Computed values

non-crystalline In-Ga oxide of metal composition In:Ga = 3:1, O atom (bonded to 4 In; 3.56 Å from the defect) at an O vacancy (charge +2; the missing O was bonded to 3 In; nearest metals In at 2.2 Å, In at 2.3 Å, In at 2.3 Å, In at 3.6 Å and In at 3.6 Å)
functional: HSE06 on r2SCAN geometries
remark: such values missed their lab check; a learned potential made the glass
quadrupole coupling C_Q of ¹⁷O: -2.85 MHz

amorphous In-Ga-Zn oxide (In:Ga:Zn = 3:2:1), O atom (bonded to 2 In and 1 Ga; 2.61 Å from the defect) at an O vacancy (charge +2; the missing O was bonded to 3 In and 1 Ga; nearest metals In at 2.1 Å, In at 2.5 Å, In at 2.5 Å, Ga at 2.8 Å and Ga at 3.7 Å)
functional: HSE06 on r2SCAN geometries
remark: such values missed their lab check; a learned potential made the glass
quadrupole coupling C_Q of ¹⁷O: 6.18 MHz

amorphous In2O3, O atom (bonded to 3 In; 2.54 Å from the defect) at an O vacancy holding two H (charge +2; as one H on metal and a hydroxyl; the missing O was bonded to 4 In; nearest metals In at 2.1 Å, In at 2.5 Å, In at 2.8 Å, In at 2.9 Å and In at 3.5 Å)
functional: r²SCAN
remark: such values missed their lab check; a learned potential made the glass
quadrupole coupling C_Q of ¹⁷O: 4.17 MHz
field-gradient asymmetry η: 0.68

amorphous Ga-Zn oxide (Ga:Zn = 1:2), O atom (bonded to 2 Ga and 1 Zn at 1.82 to 1.94 Å), defect-free, quenched sample 2
functional: r2SCAN with semicore states
remark: such values missed their lab check; a learned potential made the glass
quadrupole coupling C_Q of ¹⁷O: 4.57 MHz

amorphous phase of In-Ga-Zn-O with 3:1:1 cation stoichiometry, O atom (bonded to 3 In and 1 Ga; 3.02 Å from the defect) at an O vacancy holding one H (charge -1; as H on metal; the missing O was bonded to 3 In; nearest metals In at 1.8 Å, In at 1.9 Å, In at 2.1 Å, Ga at 3.5 Å and In at 3.7 Å)
functional: LAK on r2SCAN geometries
remark: such values missed their lab check; a learned potential made the glass; it may ionize in a larger cell; metals trap two of the electrons, and in HSE06 such forms are almost never as stable as charge +1
quadrupole coupling C_Q of ¹⁷O: -2.80 MHz

amorphous phase of In-Ga-Zn-O with 2:1:2 cation stoichiometry, O atom (bonded to 1 In and 2 Zn; 3.06 Å from the defect) at interstitial H (charge -1; as H on metal; nearest metals In at 1.8 Å, Zn at 1.8 Å, In at 3.0 Å, Zn at 3.1 Å and Zn at 3.2 Å)
functional: HSE06 on r2SCAN geometries
remark: such values missed their lab check; a learned potential made the glass; usually not the lowest form at this charge
quadrupole coupling C_Q of ¹⁷O: 4.67 MHz

amorphous phase of In-Ga-Zn-O with 4:1:1 cation stoichiometry, O atom (bonded to 2 In and 1 Ga at 1.83 to 2.09 Å), defect-free, melt-quenched sample 3
functional: r2SCAN with semicore states
remark: such values missed their lab check; a learned potential made the glass
quadrupole coupling C_Q of ¹⁷O: 5.19 MHz

amorphous phase of In-Ga-Zn-O with 1:3:6 cation stoichiometry, O atom (bonded to 2 Ga and 1 Zn; 2.73 Å from the defect) at an O vacancy (charge 0; the missing O was bonded to 2 Ga and 1 Zn; nearest metals Ga at 1.3 Å, Ga at 1.3 Å, Zn at 3.0 Å, Zn at 3.0 Å and Zn at 3.5 Å)
functional: HSE06 on r2SCAN geometries
remark: such values missed their lab check; a learned potential made the glass; includes a lasting rearrangement of the glass
quadrupole coupling C_Q of ¹⁷O: 5.83 MHz

InGaZnO4 in a low-density amorphous state at 4.75 g/cm³, O atom (bonded to 3 In at 2.08 to 2.12 Å), defect-free, melt-quenched sample 7
functional: HSE06 on r2SCAN geometries
remark: such values missed their lab check; a learned potential made the glass
quadrupole coupling C_Q of ¹⁷O: 5.15 MHz

amorphous phase of In-Ga-Zn-O with 5:1:6 cation stoichiometry, O atom (bonded to 2 In and 1 Ga at 1.90 to 2.16 Å), defect-free, melt-quenched sample 4
functional: r²SCAN
remark: such values missed their lab check; a learned potential made the glass
quadrupole coupling C_Q of ¹⁷O: 3.98 MHz
field-gradient asymmetry η: 0.69

amorphous In-Ga oxide (In:Ga = 1:2), O atom (bonded to 1 In and 3 Ga; to 1 In and 2 Ga without the defect; 3.75 Å from the defect) at an O vacancy (charge +2; the missing O was bonded to 2 In and 2 Ga; nearest metals In at 2.1 Å, Ga at 2.4 Å, Ga at 2.5 Å, In at 2.5 Å and Ga at 3.6 Å)
functional: HSE06 on r2SCAN geometries
remark: such values missed their lab check; a learned potential made the glass
quadrupole coupling C_Q of ¹⁷O: 2.71 MHz

amorphous phase of In-Ga-Zn-O with 1:3:2 cation stoichiometry, O atom (bonded to 2 Ga and 1 Zn; 3.02 Å from the defect) at an O vacancy (charge 0; the missing O was bonded to 2 Ga and 1 Zn; nearest metals Ga at 1.6 Å, Ga at 1.7 Å, Zn at 1.8 Å, Ga at 3.7 Å and Zn at 3.9 Å)
functional: HSE06 on r2SCAN geometries
remark: such values missed their lab check; a learned potential made the glass
quadrupole coupling C_Q of ¹⁷O: 5.31 MHz